Computed values

(100) CaAu5 surface [F-43m], terminated by 2 Au over Ca / DFT (r2SCAN) / E_vac − EF: 4.56 eV